Crystal & Symmetry & Case & Method & Result & experiment \\
\hline
In$_2$Ga$_2$P$_3$Bi & Cm, #8 & - & PET-OMat-S (machine-learned potential) & VRH shear modulus G 26.35 GPa; Hill Young's modulus E$_H$ 67.68 GPa & - \\
Sc2TaNbN4 & P3m1 & P3m1 order with 30% unlike pairs & PET-OMAD-S (machine-learned potential) & VRH shear modulus G 168.1 GPa; Hill Young's modulus E$_H$ 412.5 GPa; highest Γ-point phonon frequency of the simulation cell 680.7 cm^-1; configurational energy relative to the ordered P-6m2 structure containing 40% unlike pairs 84.34 meV per atom & - \\
Ba2SrO3 & P-3m1 & - & SevenNet-l3i5 (machine-learned potential) & VRH shear modulus G 39.49 GPa; Hill Young's modulus E$_H$ 100.3 GPa; c$_{11}$ 122.2 GPa; c$_{12}$ 46.51 GPa; c$_{13}$ 46.98 GPa; c$_{33}$ 131.8 GPa & - \\
In3P2Sb & I-4m2 & on the lattice of In3As2Sb & MACE-MPA-0 (machine-learned potential) & VRH shear modulus G 21.34 GPa; Hill Young's modulus E$_H$ 54.19 GPa; c$_{11}$ 72.33 GPa; c$_{12}$ 17.15 GPa; c$_{13}$ 29.26 GPa; c$_{33}$ 57.34 GPa & - \\
TlCl & Cmcm, #63 & - & rev-vdW-DF2 & VRH shear modulus G 6.57 GPa; Hill Young's modulus E$_H$ 17.72 GPa; polycrystalline Poisson's ratio ν (Hill average) 0.349; polycrystalline longitudinal sound velocity 2.083 km/s; polycrystalline transverse sound velocity 1.004 km/s & TlCl (CsCl type, Pm-3m): transverse speed of sound = 1.147 km/s (300 K, Hill average from single-crystal constants, ultrasonic pulse); TlCl (Pm-3m): shear modulus = 9.3 GPa, Young's modulus = 25 GPa, Poisson's ratio = 0.33, longitudinal speed of sound = 2.26 km/s (298 K) \\
Ga5InSb6 & P3m1 & - & PET-MAD-S 1.6 (machine-learned potential) & VRH shear modulus G 26.51 GPa; Hill Young's modulus E$_H$ 66.85 GPa; c$_{11}$ 86.08 GPa; c$_{12}$ 28.29 GPa; c$_{13}$ 23.81 GPa; c$_{33}$ 95.60 GPa & - \\
PbGeSi2O8 & Pm & - & PET-OMAD-S+D3(BJ) (machine-learned potential) & VRH shear modulus G 125.8 GPa; Hill Young's modulus E$_H$ 316.9 GPa & - \\
Pd$_4$C & Pm-3m, #221 & - & PET-OMat-S (machine-learned potential) & VRH shear modulus G 41.47 GPa; Hill Young's modulus E$_H$ 115.3 GPa; c$_{11}$ 267.7 GPa; c$_{12}$ 127.9 GPa; c$_{44}$ 28.83 GPa & - \\
ordered PbZr$_{0.5}$Ti$_{0.5}$O$_3$ & P4mm, #99 & - & GGA-PBE & VRH shear modulus G 33.64 GPa; Hill Young's modulus E$_H$ 87.00 GPa; ΔE relative to R3m -14.05 meV per atom; polycrystalline Poisson's ratio ν (Hill average) 0.293; polycrystalline longitudinal sound velocity 3.908 km/s & PbZr0.5Ti0.5O3 (alloy): shear modulus = 30 GPa (ceramic, sample possibly porous) \\
SnGeO4 & Cmmm & - & GGA-PBE & VRH shear modulus G 98.64 GPa; Hill Young's modulus E$_H$ 251.9 GPa; polycrystalline Poisson's ratio ν (Hill average) 0.277; polycrystalline longitudinal sound velocity 7.104 km/s; polycrystalline transverse sound velocity 3.946 km/s & - \\
Ti$_2$N$_2$O & Cmc2$_1$, #36 & - & GGA-PBE & VRH shear modulus G 29.43 GPa; Hill Young's modulus E$_H$ 80.48 GPa; polycrystalline Poisson's ratio ν (Hill average) 0.367; polycrystalline longitudinal sound velocity 7.109 km/s; polycrystalline transverse sound velocity 3.253 km/s & - \\
Pt$_6$CuAl & P4/mmm, #123 & - & MACE-MPA-0 (machine-learned potential) & VRH shear modulus G 75.39 GPa; Hill Young's modulus E$_H$ 202.8 GPa; c$_{11}$ 276.6 GPa; c$_{12}$ 183.2 GPa; c$_{13}$ 189.1 GPa; c$_{33}$ 286.2 GPa & - \\